Computed values

Task: estimate the r²SCAN+rVV10 result for the band of the antisymmetric Hf-O stretch of O bonded to four Hf (mixed with the skeletal bend at Hf bonded to two Cl and three O; skeletal bend at Hf bonded to six O; one mode per cell) at the reacting site before the step (O)2HfCl2* + H2O → (O)2HfCl(OH)* + HCl (earlier: HfCl4 binds at O-H and loses Cl as HCl, then the grafted group loses Cl as HCl to another O-H) on hydroxyl-terminated monoclinic HfO₂(-111) with 2.3 terminal and 2.3 bridged OH per nm² (simulation cell of 1.3 nm²) (remark: such values missed their lab check in r2SCAN+rVV10; less sure, as it couples to atoms that were held).
Answer: harmonic frequency 564 cm^-1 and harmonic band position after H → D exchange 564 cm^-1

Q: What does RPBE at r²SCAN's lattice give for a complex of gold on a lattice site and a fluorine interstitial defect in diamond cubic Si (charge -1, C1 but nearly Cs symmetry, local vibrational mode: the only one, mainly a stretch of Si-F)?
A: The harmonic wavenumber for a supercell of 64 lattice sites with single-k-point sampling is 742 cm^-1.

Q: What does rev-vdW-DF2 give for the band of the O-H stretch of OH bonded to two Al and Hf (one mode per cell) at the reacting site after the step O-H* + Hf(OMe)4 → O-Hf(OMe)3* + MeOH on hydroxylated (0001) surface of α-Al₂O₃ at a bridging OH coverage of 15.3 nm⁻² (simulation cell of 1.4 nm²) (remark: such values missed their lab check in r2SCAN+rVV10; the product may have lower forms)?
A: The harmonic frequency is 3583 cm^-1.

Q: What does rev-vdW-DF2 give for the band of the O-H stretch of weakly hydrogen-bonded OH bonded to Si (the higher in wavenumber of 2 such; one mode per cell) at the reacting site after the step Hf-O-H* + ZrCl4 → Hf-O-ZrCl3* + HCl (earlier: HfCl4 binds at O-H and loses Cl as HCl, then H2O replaces the grafted group's Cl with OH, releasing HCl (three times)) on α-cristobalite SiO2(101) with 4.9 single silanols per nm² (1.6 nm² cell) (remark: such values missed their lab check in r2SCAN+rVV10; the product may have lower forms)?
A: The harmonic frequency is 3549 cm^-1.

Task: estimate the r2SCAN result for a complex of a hydrogen interstitial defect and the oxygen self-interstitial in bixbyite In₂O₃ (Ia-3) (charge -1, C3 symmetry, local vibrational mode: the highest of 5, mainly a stretch of O-H).
Answer: harmonic vibrational frequency 3693 cm^-1, harmonic LVM frequency ω after D-for-H substitution at the defect 2686 cm^-1 and ω_harm (¹⁶O→¹⁸O at defect O) 3681 cm^-1

Task: estimate the PBEsol result for the band of the bend of SiH bonded to Ge and two Si (mixed with the bend of SiH bonded to two Ge and Si; 2 modes per cell) on Si₀.₅Ge₀.₅(100)-(2×1) with the single dangling bond of every dimer atom passivated by H (simulation cell of 1.2 nm²) (remark: one random arrangement of the alloy).
Answer: mean harmonic wavenumber weighted by IR intensity 586 cm^-1

Task: estimate the ωB97X-D3(BJ) result for gaseous AsCl2 (name: arsenic dichloride).
Answer: harmonic wave number ν̃ of vibration 1 of 3 in order of increasing energy 169 cm^-1, harmonic wave number ν̃ of vibration 2 of 3 in order of increasing energy 420 cm^-1 and harmonic wave number ν̃ of vibration 3 of 3 in order of increasing energy 444 cm^-1

Q: What does ωB97X-D3(BJ) give for gaseous AuCl3⁺ (doublet, rearranged, cation of: gold trichloride)?
A: The harmonic wave number ν̃ of vibration 1 of 6 in order of increasing energy is 61 cm^-1, the harmonic wave number ν̃ of vibration 2 of 6 in order of increasing energy is 65 cm^-1, the harmonic wave number ν̃ of vibration 3 of 6 in order of increasing energy is 127 cm^-1, the harmonic wave number ν̃ of vibration 4 of 6 in order of increasing energy is 274 cm^-1, the harmonic wave number ν̃ of vibration 5 of 6 in order of increasing energy is 356 cm^-1 and the harmonic wave number ν̃ of vibration 6 of 6 in order of increasing energy is 564 cm^-1.

Q: What does PBEsol give for the band of the Mo-N stretch of NH2 bonded to Mo (one mode per cell) at the reacting site after the step N-MoF5* + NH3 → N-MoF4(NH2)* + HF (earlier: MoF6 binds at N-H and loses F as HF; one surface proton had also moved) on β-Si₃N₄(0001) covered with NH₂ (6.0 nm⁻²) and NH (6.0 nm⁻²) (simulation cell of 1.5 nm²) (remark: such values missed their lab check in r2SCAN+rVV10; the product may have lower forms; less sure, as it couples to atoms that were held)?
A: The harmonic frequency is 681 cm^-1.

Q: What does r2SCAN give for a complex of sulfur at the oxygen position and tin at the zinc position in zincite (ZnO) (charge +2, C3v symmetry, local vibrational mode: the 2nd highest of 2 found about its light atoms, 2-fold degenerate, in a phonon gap) (remark: its lab check passed, but had no case like this; further local modes may be missing)?
A: The harmonic vibrational frequency is 326 cm^-1 and the harmonic LVM frequency with the defect's S as S-34 instead of S-32 is 319 cm^-1.

Q: What does r²SCAN+rVV10 give for a gain peak (mostly the Ga-H stretch of GaH bonded to three N) in the infrared difference spectrum (after less before, reacting groups only, field normal to the surface, 20 cm-1 line width) of the step H2(g) → H* + H* (at an adatom and the nearest rest atom (bare Ga and bare Ga)) on clean GaN(0001)-2×2 with Ga adatoms (simulation cell of 1.0 nm²) (remark: the product may have lower forms)?
A: The harmonic frequency is 1970 cm^-1.

Task: estimate the r2SCAN result for a complex of titanium at the silicon position and a nitrogen interstitial defect in 4H-SiC (P6₃mc) (4H polytype, charge -1, Cs symmetry, local vibrational mode: the 3rd highest of 4, mostly of atoms other than the defect's N).
Answer: harmonic vibrational frequency 1015 cm^-1 and harmonic frequency with ¹³C replacing one ¹²C atom 1.38 Å from the defect's N 986 cm^-1